## trigonal Al2Nb3Ti3C4 [P-3m1, trigonal]
SevenNet-l3i5 (machine-learned potential) results
Voigt–Reuss–Hill shear modulus: 85.43 GPa
polycrystalline Young's modulus (Hill): 221.3 GPa
second-order elastic constant C11: 314.6 GPa
second-order elastic constant C12: 126.2 GPa
second-order elastic constant C13: 116.4 GPa
second-order elastic constant C33: 277.6 GPa

## luzonite-type GaIn3As4 [P-43m, cubic], +1.5% biaxial strain in the (001) plane
PBE+D3 results
V/N: 28 Å3/atom

## trigonal GaAlCu2O4 [P-3m1, trigonal]
SevenNet-l3i5 (machine-learned potential) results
V/N: 11 Å3/atom

## trigonal V3Ta2CN4 [P3m1, trigonal]
r²SCAN+rVV10 results
N(E) within ~0.2 eV of EF: 0.344 states/eV per atom

## KLiNb2O6 [R3m], +1.6% biaxial strain in the (0001) plane, other dimensions held
DFT-PBE results
energy relative to the unstrained structure: 3.241 meV/atom
⟨σ∥⟩ (tension positive): 1.833 GPa

## In3Ga4AlTe8 [P3m1]
PBE+D3(BJ) results
remark: doubtful: the gap is so narrow that the bands may be inverted
hole eff. mass (directional harmonic avg.): 0.132 m_e

## hexagonal tantalum monophosphide [P-6m2, hexagonal], on the lattice of MoP
DFT (r2SCAN) results
mean nearest-neighbour (NN) spacing: 2.454 Å
⟨dNN⟩ (Ta site, 6-fold coordination): 2.454 Å

## orthorhombic GaIn2P3 [Imm2, orthorhombic], +2.25% shear strain between [010] and [001]
MACE-MPA-0 (machine-learned potential) results
energy relative to the unstrained structure: 1.715 meV/atom
tangential stress: 0.988 GPa

## BaCaHf2O6 [Pm]
DFT-PBEsol results
theoretical bandgap energy: 3.5 eV

## BaSrV2O6 [P4/mmm]
PET-OMat-S (machine-learned potential) results
remark: without LO-TO splitting
highest phonon wavenumber at q = 0 (without LO–TO splitting): 496 cm-1

## rhombohedral AlIn2ScO6 [R3, rhombohedral]
MACE-MPA-0 (machine-learned potential) results
formation energy from the elements: -2.5 eV/atom

## monoclinic titanium orthosilicate [P2, monoclinic], -1.5% biaxial strain in the (001) plane
DFT (r2SCAN) results
remark: doubtful
CBM effective mass: 5.73 m_e